Simulation summary

| formula | symmetry | system | functional | remark | surface energy σ [J/m²] |
|---|---|---|---|---|---|
| CoCrP$_2$(010) surface | P2$_1$/m | 6.1-Å-thick slab | HSE06 hybrid DFT | doubtful: it includes the strain energy of another functional's geometry | 1.34 |
| Ba$_6$F$_2$NO$_3$(010) surface | C2/m | 11.7-Å-thick slab | HSE06 hybrid DFT | doubtful: it includes the strain energy of another functional's geometry | 0.30 |